Simulation summary

[WC] L12 Pt3In (Pm-3m): theoretical bandgap energy = 0.0 eV; vs observed: band gap 0 eV (Cu3Au type, a metal, no gap)
[HSE] barium magnesium copper arsenide (Ba₃Mg₂Cu₂As₄) (P3̄m1, no. 164): theoretical bandgap energy = 0.9 eV
[r²SCAN] ordered Sr₀.₅Ca₀.₅N₂ (C2, no. 5): theoretical bandgap energy = 0.0 eV
[SCAN] ZrRuAuZn (I-4m2): theoretical bandgap energy = 0.0 eV